Computed values

## PbTi2O6 in P-31m, no. 162, (10-11) slab
HSE06, as a correction to r2SCAN+rVV10 results
HSE06 ionization potential: 8.40 eV
HSE06 electron affinity of the most stable surface: 5.92 eV

## NaLi7Zn4Ge4Se8S8 in P1, no. 1, (010) slab, against: water
HSE06, as a correction to r2SCAN+rVV10 results
remark: from the mean of two faces 0.6 eV apart
HSE06 ionization potential: 6.06 eV
electron affinity χ calculated with HSE06: 3.08 eV

## Bi2Cr5O18 in P1, (001) surface
HSE06, as a correction to r2SCAN+rVV10 results
HSE06 ionization potential: 9.54 eV
HSE06 electron affinity of the most stable surface: 6.66 eV

## NaLi5MgTe4 in R3m, no. 160, (11-20) slab
HSE06, as a correction to r2SCAN+rVV10 results
HSE06 ionization potential: 4.76 eV
electron affinity χ calculated with HSE06: 2.75 eV

## TlBiTiO4 in P2_1/c, no. 14, (100) slab, against: CdTe
HSE06, as a correction to r2SCAN results
HSE06 ionization potential: 5.32 eV
electron affinity χ calculated with HSE06: 1.68 eV

## Ga(OH)2F in P-1, no. 2, (100) slab
HSE06, as a correction to r2SCAN+rVV10 results
remark: about 0.6 eV less on a face of like energy
HSE06 ionization potential: 10.05 eV
electron affinity χ calculated with HSE06: 4.15 eV

## Cd6(SH)S5Cl in Pmc21, (010) surface
HSE06, as a correction to r2SCAN+rVV10 results
HSE06 ionization potential: 8.11 eV
HSE06 electron affinity of the most stable surface: 5.75 eV

## ZrTiFeNiSb2 in I2_12_12_1, no. 24, (102) slab, against: water
HSE06, as a correction to r2SCAN+rVV10 results
HSE06 ionization potential: 4.41 eV
electron affinity χ calculated with HSE06: 3.42 eV

## K4Ba8SbAs3O4 in Pm, no. 6, (121) slab, against: Si
HSE06, as a correction to r2SCAN+rVV10 results
HSE06 ionization potential: 1.96 eV
electron affinity χ calculated with HSE06: 0.79 eV

## TlYS2 in R-3m, no. 166, (10-14) slab
HSE06, as a correction to r2SCAN+rVV10 results
HSE06 ionization potential: 4.47 eV
electron affinity χ calculated with HSE06: 2.42 eV

## Ca4Bi9CdSbO30 in P3, (0001) surface
HSE06, as a correction to r2SCAN results
HSE06 ionization potential: 8.88 eV
electron affinity χ calculated with HSE06: 6.11 eV

## AgIn3P2Te2 in P-4m2, no. 115, (001) slab
HSE06, as a correction to r2SCAN+rVV10 results
HSE06 ionization potential: 4.99 eV
electron affinity χ calculated with HSE06: 4.11 eV

## BaTe in Cmcm, no. 63, (010) slab
HSE06, as a correction to r2SCAN+rVV10 results
remark: the crystal distorts in a learned potential
HSE06 ionization potential: 4.25 eV
HSE06 electron affinity of the most stable surface: 2.40 eV
experiment: BaTe (cubic, Fm-3m): ionisation energy = 4.8 eV (298 K, photoelectric threshold), electron affinity = 1.43 eV (298 K)

## B1 CsF, (100) slab, against: Si
HSE06, as a correction to r2SCAN+rVV10 results
HSE06 ionization potential: 6.85 eV
electron affinity χ calculated with HSE06: -0.51 eV

## Na2BaO2 in P-3m1, no. 164, (0001) slab
HSE06, as a correction to r2SCAN+rVV10 results
remark: about 0.4 eV more on a face of like energy
HSE06 ionization potential: 3.44 eV
electron affinity χ calculated with HSE06: -0.85 eV

## Cs2MgGeTe2Se2 in C2/c, no. 15, (100) slab
HSE06, as a correction to r2SCAN+rVV10 results
remark: a learned potential puts a cut that couldn't be used 0.08 J/m² lower
HSE06 ionization potential: 5.19 eV
HSE06 electron affinity of the most stable surface: 2.88 eV